According to DFT-PBEsol, the WN (11-20) surface (space group P63mc) (7.2 Å thin film) has a surface energy of 1.75 J/m².
At the DFT-PBEsol level, the α-cristobalite SiO2 (1 0 0) surface (7.6 Å thin film) shows a surface energy of 0.49 J/m². As measured, SiO2 (phase not stated) has a mean surface energy of 0.307 J/m² (silica).
According to DFT (r2SCAN), the orthorhombic Cu2GeSe3 (0 1 0) surface (space group Imm2) (17.8 Å thin film) (remark: doubtful: it includes the strain energy of another functional's geometry) has a surface energy of 0.31 J/m².
At the DFT (r2SCAN) level, the (100) surface of LaGeSi (space group I-4m2) (6.4 Å film) (remark: doubtful: it includes the strain energy of another functional's geometry) shows a surface energy of 0.99 J/m².